First-principles data

AgMoHf2 in Fm-3m | DFT (r2SCAN) | volume 19 Å³/atom
Mg3N2 in P6_3/mmc, (0001) plane strained biaxially by -2.25% | SevenNet-0 (machine-learned potential) | volume 13 Å³/atom